Within r2SCAN with HSE06 band edges, a magnesium-site vacancy (V_Mg) in BaMg5As4 [P-3m1] (Wyckoff 2d, x = 1/3, y = 2/3, z = 0.66, chemical potentials most favourable to this defect) (remark: further charges may be stable) is found to have a defect formation energy at the valence band maximum (q = +4) of 1.90 eV, a defect formation energy at the valence band maximum (q = +3) of 2.02 eV, a defect formation energy at the valence band maximum (q = +2) of 2.26 eV, a defect formation energy at the valence band maximum (q = -1) of 2.02 eV and a defect formation energy at the valence band maximum (q = -2) of 2.07 eV.

N on O's site in CaBi2HfO6 [R3] (site 9b at 0.01 0.42 0.78, in the growth that favours it most) was studied in r2SCAN with HSE06 band edges, where its defect formation energy at the valence band maximum (q = +3) equals 0.69 eV, its defect formation energy at the valence band maximum (q = +2) equals 1.42 eV, its defect formation energy at the valence band maximum (q = 0) equals 3.79 eV and its defect formation energy at the valence band maximum (q = -1) equals 4.91 eV.